Computed values

polar Pca2_1 ZrO₂(001) slab between the (110) faces of two tungsten electrodes shorted together, ferroelectric thickness 8 cation layers, mismatch strain applied to the bcc W metal, abrupt junctions, one domain, P referred to centrosymmetric cubic fluorite; PBEsol with a finer k-mesh on r²SCAN+rVV10 geometries (remark: the same calculation in r2SCAN+rVV10 missed its lab check; includes any change in the interface's bonding); n-type Schottky barrier for P away from the electrode relative to P toward it -0.13 eV
h-BN (space group P6₃/mmc), point defect Mn_B; r²SCAN+rVV10 with HSE06 band edges (remark: this method missed its lab check on levels); E_ZPL (electron capture, initial charge +1) 3.31 eV; Franck-Condon shift dFC for capture of an electron by a center of charge +1 0.48 eV; ⟨ħω⟩ (e⁻ capture, initial q = +1) 133 meV; lower bound on the electron–phonon coupling strength (Huang–Rhys S) for electron capture at defect charge +1 3.6; classical NMP barrier (e⁻ capture, initial charge state +1) 4.15 eV; emission bandwidth at 300 K for electron capture by a center of charge +1 0.60 eV
amorphous Al2O3 with 7.2 OH per nm², reaction O-[C4H12NSi]* + AlMe3 → O-AlMe2* + [C4H12NSi]Me (AlMe3 = trimethylaluminium) at a full inhibitor layer of bis(dimethylamino)dimethylsilane (bound by SiMe2(NMe2)2 + H* → SiC4H12N* + C2H7N; 1.8 per nm²), less one molecule per cell,, 1.11 nm² cell; HSE06-D3(BJ)//r²SCAN+rVV10 (remark: not checked against measurements; one patch of a glass that a learned potential made; other bonds change too; the slab has a lower form); E(adsorbed products) − E(separated reactants) -1.90 eV; overall reaction energy, separated reactants to separated products -0.91 eV
orthorhombic Hf₀.₅Zr₀.₅O₂ capacitor with TiN(111) electrodes, O atom (bonded to 2 Ti at 2.12 to 2.32 Å and 2 Zr at 2.13 to 2.17 Å; 2.9 Å from the defect's centre; 1.6 Å into the orthorhombic Hf0.5Zr0.5O2 from the electrode's outer plane that the polarization points towards) at Al on Ti's site (in the electrode's outer plane that the polarization points towards) in a stack; r²SCAN ΔSCF (remark: atoms' shifts narrowly missed their lab check; one small model of the interface; includes a wider rearrangement of the stack; atoms move off their sites; the stack's own moments are left out; the shift's zero is unsure by a few tenths of an eV); core-level O 1s binding-energy shift (relative to the mean line 3 to 5.5 Å from the metal in the orthorhombic Hf0.5Zr0.5O2 without the defect) -0.60 eV
rock-salt ZrN(001) / hcp Ru(0001) junction, stack order bottom → top, 3:5 coincidence-lattice match, strained by at most 1.1%, twist angle 14° between consecutive crystals' close-packed rows; RPBE (remark: the same calculation in r2SCAN missed its lab check; an idealized interface); adhesion energy of ruthenium on ZrN 1.76 J/m²
surface reaction SiHN(C(CH₃)(NCH₃))(CH₃)(ads) → SiN(C(CH₃)(NCH₃))(CH₃)(ads) + H(ads) on Ru(101̄1); rev-vdW-DF2 (remark: not checked against measurements); energy of reaction with all species adsorbed separately -0.54 eV
amorphous indium gallium oxide with an atomic In:Ga ratio of 1:2, O atom (bonded to 2 In and 1 Ga; 3.96 Å from the defect) at an O vacancy (charge +2; the missing O was bonded to 2 In and 1 Ga; nearest metals Ga at 2.1 Å, In at 2.4 Å, In at 2.7 Å, Ga at 3.0 Å and Ga at 3.4 Å); DFT-r2SCAN (remark: not checked against measurements; a learned potential made the glass; without the cell's charged background, about 0.2 eV higher per unit of positive charge; with the core hole its sign may differ); initial-state O 1s core-level shift (CLS) from the mean O binding energy in the defect-free film -0.17 eV; O 1s binding energy shift in the initial-state approximation, relative to the same atom without the defect 0.21 eV
diamond cubic Si (space group Fd-3m), Ga on Si's site next to Zn on Si's site, in its lowest form at each charge; DD-r²SCAN; lowest principal elastic dipole moment at charge 0 (positive sign: defect expands the lattice) -1.8 eV; middle principal value of the elastic dipole tensor Pij at q = 0 (positive = expands the crystal) 4.4 eV; maximum eigenvalue of the elastic dipole tensor Pij for q = 0 (positive = expansive) 11.1 eV
unsupported (001) thin film of brookite-phase TiO₂ with 6 cation layers, indexed with a = 9.2 Å, b = 5.4 Å, c = 5.1 Å, 2 × (O → 2 F) per 50 Å² surface cell on each side; r²SCAN+rVV10 (remark: not checked against measurements); mean bond length of oxygen with 3 cation neighbours on the face of lower vacuum level E_vac 1.97 Å; average Bader charge of O bonded to 3 cations at the surface with the lower vacuum level -1.16 e
bare Mo(110), reaction MoO2Cl2 → MoO2Cl* + Cl* at a full inhibitor layer of isopropanol (bound by iPrOH → C3H7O* + ½ H2; 3.9 per nm²), 1.54 nm² cell, gas at 10 Pa; transition-state theory on rev-vdW-DF2//r²SCAN+rVV10 (remark: not checked against measurements; an upper limit; the inhibitors move aside, over an unknown barrier; with estimated vibrations); log10 of the reaction probability at 400 °C 0.0
bare RuAl(110), surface Al atom (bonded to 6 Ru and 4 Al, and to W of the adsorbate; 0.1 Å below the adsorbate-free surface's top heavy atom) beside reacted W(CO)6 (split into C4O4W (on Al and Ru) and 2 × CO (on Ru)), coverage 1.00 per nm²; PBEsol ΔSCF on r²SCAN+rVV10 geometries (remark: its lab check passed, but had no case like this; its calibration, in a metal, may not carry over; other products may be lower); Al 2p3/2 core-level binding energy (CLBE, Fermi-level reference, aligned to one measured peak) 71.88 eV
amorphous In-Ga-Zn oxide (In:Ga:Zn = 1:1:4), Zn atom (bonded to 5 O; 3.77 Å from the defect) at an O vacancy holding one H (charge -1; as H on metal; the missing O was bonded to 1 Ga and 2 Zn; nearest metals Zn at 1.6 Å, Zn at 1.7 Å, Zn at 2.1 Å, Zn at 2.2 Å and Zn at 3.3 Å); DFT-r2SCAN (remark: not checked against measurements; a learned potential made the glass; it may ionize in a larger cell; metals trap two of the electrons, and in HSE06 such forms are almost never as stable as charge +1; includes a lasting rearrangement of the glass; without the cell's charged background, about 0.2 eV higher per unit of positive charge; with the core hole its sign may differ); initial-state Zn 1s core-level shift (CLS) from the mean Zn binding energy in the defect-free film -0.28 eV; Zn 1s binding energy shift in the initial-state approximation, relative to the same atom without the defect 0.01 eV
surface reaction C₂H₆(ads) → 2 CH₃(ads) on the Si-terminated (210) face of TiSi (lattice parameters b < c < a); optB88-vdW//rev-vdW-DF2 (remark: not checked against measurements); energy of reaction with all species adsorbed separately 0.54 eV
m-HfO₂, point defect W_Hf, charge -1, spin 3/2, about C1 symmetry, nucleus: Hf with 7 O at 2.02 to 2.26 Å, 3.35 Å from the atom with the most spin; r²SCAN on HSE06 geometries; Voronoi atomic spin population ρ 0.017 electrons
the reaction AlH2(dmap)* → AlH2* + dmap* on Cu(111), dmap: 1-dimethylamino-2-propoxide; RPBE//rev-vdW-DF2 (remark: this method puts whole depositions too far uphill); energy of reaction with all species adsorbed separately 1.97 eV
B-doped ZnO (P63mc, 2.78% of Zn sites substituted, 1.2×10²¹ cm⁻³), neutral dopants in a periodic supercell, undoped r2SCAN lattice parameters, without SOC; HSE06 on r²SCAN geometries (remark: this method missed its lab check); Fermi level relative to the valence band maximum 3.531 eV; increase in the optical absorption threshold energy 1.162 eV; electron conductivity effective mass 0.447 m_0; Drude plasma frequency 1.90 eV
pristine (100) surface of TiN, reaction Ru(dmbd)(CO)3 → Ru(dmbd)(CO)2* + CO* (Ru(dmbd)(CO)3 = tricarbonyl(2,3-dimethylbutadiene)ruthenium) at a full inhibitor layer of pyridine (bound by pyridine → C5H4N* + ½ H2; 4.5 per nm²), less one molecule per cell,, surface cell area 1.78 nm²; rev-vdW-DF2//r²SCAN+rVV10 (remark: not checked against measurements); apparent activation energy relative to the separated reactants 1.20 eV; ΔETS = ETS(with inhibitor) − ETS(without inhibitor), best site on each surface 1.76 eV; E(adsorbed products) − E(separated reactants) 0.32 eV
CH₃CH(CH₃)NHCCH(ads) on CoSi(100) with Co/Si termination; detailed balance with unit sticking on optB88-vdW//rev-vdW-DF2 (remark: the same calculation in rev-vdW-DF2 missed its lab check on binding energies); log10(kd/s⁻¹) for desorption at 200 °C -10.3; log10(kd/s⁻¹) for desorption at 300 °C -5.2; log10(kd/s⁻¹) for desorption at 400 °C -1.7
Pd₂CaAs₂ (space group I4/mmm), cell and coordinates from the r²SCAN meta-GGA; LAK; vF (Fermi-surface average) 7.22 ×10⁵ m/s
P21/c Hf₀.₅Zr₀.₅O₂ co-doped with 6.25% Al and 3.12% Ce on the cation sublattice, charge-compensated by vacancies on 1.56% of O sites, zero stress, one Zr₁₅Hf₁₄Al₂CeO₆₃ special quasirandom structure (SQS); r²SCAN+rVV10; average Bader charge of Al 2.59 e; average Bader charge of Hf 2.72 e; average Bader charge of Zr 2.68 e; average Bader charge of Ce 2.40 e; average Bader charge of O -1.36 e
Si2N2O (space group Cmc21), vacancy of Si next to interstitial H, charge -2, spin 1/2, about C1 symmetry, nucleus: N with 2 Si at 1.69 to 1.70 Å, with the most spin; r²SCAN on HSE06 geometries (remark: in a test radical the isotropic part was over 25% off the all-electron value); a_iso(¹⁴N) 60.7 MHz; nitrogen-14 anisotropic hyperfine parameter (A∥ − a)/2 35.4 MHz
organosilicate glass (SiCOH) with one methyl group to three Si (modelled as Si30C10O55H30), reaction Si-CH3 + NH3 → Si-NH2 + CH4 of one molecule with one Si-CH3 bond, at one 1.83 Å bond picked for a low transition state, with the attacked Si bonded to 3 O and 1 C, and the leaving C to 3 H and 1 Si at angles of 110°, 111° and 112° to the bond; r²SCAN+rVV10 (remark: barely checked against measurements; the glass is a bond-switching model; probably about 0.2 eV too low, to judge by coupled cluster on molecules); TS energy (relative to the isolated molecule and bare glass) 1.91 eV; Ea (from the molecule's lowest state next to the bond) 1.85 eV
gaseous TaCl3(NMe2), name: trichloro(dimethylamido)tantalum; ωB97M-V//ωB97X-D3(BJ); Ta 5d character of the vertically ionized orbital 72 %; Cl 3p character of the vertically ionized orbital 18 %; hole-orbital weight outside the occupied free-atom shells (vertical ionization) 5 %; r.m.s. radius of the orbital that loses an electron on vertical ionisation 1.6 Å
gas-phase reaction SbH2(iBu) → SbH + isobutane; r²SCAN-D4//PBE0-D3(BJ) (remark: not checked against measurements; the products need a change of spin); one-step enthalpy of the transition state relative to the reactants at 298 K 168.2 kJ/mol